Computed values

Crystal; System; Functional; Remark; Result
slab model of the orthorhombic Pca21 ZrO2 (111) surface (free-standing, 5 cation layers); P ∥ c, Cl⁻(ads) on the P+ face and H⁺(ads) on the P− face, 1 of each per 46 Å² cell; PBEsol on r2SCAN+rVV10 geometries; not checked against measurements; "γ_surf (mean of both faces, relative to the crystal and free HCl at 0 K) 0.87 J m-2; ΔE vs. bulk m-phase (P21/c) and free HCl at 0 K 300.8 meV per cation; polymorph energy of the bulk from which the slab was cut, measured from the monoclinic (P21/c) bulk 52.3 meV per cation; ΔE_rxn per pair of charges added to the faces (clean-slab reference, HCl consumed, exothermic if negative) -2.406 eV"
a free-standing (010) film of 6 cation layers cut from polar orthorhombic (Pca21) HfO2; polar axis c, with 2 HF taken up on each face per 26 Å² cell; LDA on r2SCAN+rVV10 geometries; not checked against measurements; "γ_surf (mean of both faces, relative to the crystal and free HF at 0 K) -1.03 J m-2; ΔE vs. bulk m-phase (P21/c) and free HF at 0 K -232.3 meV per cation; polymorph energy of the bulk from which the slab was cut, measured from the monoclinic (P21/c) bulk 48.6 meV per cation; ΔE per adsorbed HF with respect to the clean film (negative when adsorption is favored) -2.593 eV"
a free-standing (-111) film of 6 cation layers cut from monoclinic (P21/c) Hf0.5Zr0.5O2; Hf and Zr in alternate planes, bare; PBEsol on r2SCAN+rVV10 geometries; not checked against measurements; "γ_surf (mean of both faces) 1.13 J m-2; energy above the bulk monoclinic (P21/c) polymorph 257.5 meV per cation; abs(E_vac(top face) − E_vac(bottom face)) 0.01 eV"